| crystal | system | functional | remark | result |
|---|---|---|---|---|
| clean (0001) facet of α-Al2O3 | etch step *Al + *OH + HF(g) → *Al-F + H2O(g) (HF turning OH into H2O; once the site has reacted with 1 HF), lateral cell area of 1.37 nm² | RPBE//r2SCAN+rVV10 | not checked against measurements; a barrierless path may exist; a higher saddle may lie on the way; a lower path may exist; a surface atom is also pulled from its site; the saddle covers only a later part of the step; the saddle covers only part of the step | energy barrier of the back reaction from the adsorbed products 0.97 eV |
| otherwise clean Si(001)-2×1 with an in-plane strain of +3.0% | reaction SiH2Cl* → SiH2* + Cl* (decomposition of an adsorbed fragment; the group's Cl moves to a surface Si atom that is three or more bonds from its site, and its Si atom bonds to a surface Si atom that is two bonds from its site) at the two atoms of one dimer (Si-SiH2Cl and Si-Cl), 2.51 nm² slab cell | RPBE//r2SCAN+rVV10 | r2SCAN+rVV10 missed its lab check on barriers; a bare dimer is flat rather than buckled in some state; its electronic state is in doubt; on this stretched face a flat dimer may be lower; the path was followed in a higher electronic state | activation energy for the back reaction 1.12 eV |
| dangling bond of N3≡Ga• type near the SiO2 interface with both polar faces of GaN | 0.7 Å into the GaN from interface 1, the Ga face, (0001), of GaN against SiO2, total charge 0, reaction: Ga-H + H′2 → Ga-H′ + HH′ | DFT (r2SCAN) | one path at one site in one model; an end point may not be fully relaxed; more than one step, with one saddle converged; the path dips below its end; not checked against measurements | barrier height for the reverse reaction 1.12 eV |
| Ga3≡N• dangling bond near the Si$_3$N$_4$/polar Al$_{0.25}$Ga$_{0.75}$N interfaces | 0.9 Å into the Al0.25Ga0.75N from interface 2, the N face, (000-1), of Al0.25Ga0.75N against Si3N4, total charge 0, reaction: N• + H2 → N-H + H | DFT (r2SCAN) | one path at one site in one model; the released atom ends up bonded, not free; not checked against measurements | barrier height for the reverse reaction 1.07 eV |